Calculated properties

Formula  Symmetry  System  Method  Remark  Hole effective mass (harmonic mean over directions) [m₀]
BeCuGaS3  Cc  same cell size and shape as BeCuGaSe3  DFT (PBEsol)  doubtful  0.582
C10H6B2F4N4  C2/m  P = 6 GPa  r²SCAN+rVV10  -  4.269
C8H12O4  P-1  P = 4 GPa  rVV10  doubtful  2.147
Cd2Zr3O8  C2/m  -  DFT (r2SCAN)  doubtful  1.786